DFT results

the reaction CH2* → CH* + H* on Si-terminated C49-TiSi2(021) (axes a < c < b) was studied in optB88-vdW//rev-vdW-DF2 (remark: the same calculation in rev-vdW-DF2 missed its lab check), where its energy barrier for the surface reaction from the adsorbed initial state equals 0.82 eV.
Within r2SCAN+rVV10, polar orthorhombic (Pca21) HfO2 with Al on 6.25% of the cation sites and compensating vacancies on 1.56% of the O sites (ε = -2% (biaxial), (111) film, Hf30Al2O63 SQS supercell, uniform P reversal along the tetragonal-mediated path) (remark: the polar phase is strongly distorted; the tetragonal structure is distorted) is found to have an anion switching displacement relative to the cations (mean) of 0.430 Å and an effective charge of an anion over its travel of -1.96 e.